DFT results

formula; space group; functional; result
Mg-Mn-Al compound MgMnAl; Pmmm, orthorhombic; MACE-MPA-0 (machine-learned potential); volume per atom 18.8 Å³/atom
Ag₂CdS₂Se₂Si; Fmm2, orthorhombic; BEEF-vdW; hole eff. mass (directional harmonic avg.) 0.737 m_e
CsLiCdSe2; I-4m2; HSE; volume per atom 29.1 Å³/atom
Co-Ga compound Co₇Ga; Fm3̄m, cubic; GGA-PBEsol; bulk modulus B0 222 GPa